GAM predicts that the (100) face of Nb5In2 [No. 12] (thickness t = 5.0 Å) has a vacuum work function of 3.60 eV.

DFT (PBEsol) gives a (10-10) slab of MgIr2Sn2 (ca. 12 Å thick, in the ordered crystal's own setting, outermost Ir sites occupied by Ru) a vacuum work function of 4.44 eV.

r2SCAN meta-GGA predicts that a (100) slab of CaFeNiAs2 (around 8 angstroms thick, outermost arsenic swapped out for phosphorus) (remark: doubtful) has a vacuum work function of 4.21 eV.

r²SCAN+rVV10 gives the (010) face of V11Cr [No. 65] (thickness t = 18.8 Å) a vacuum work function of 5.00 eV.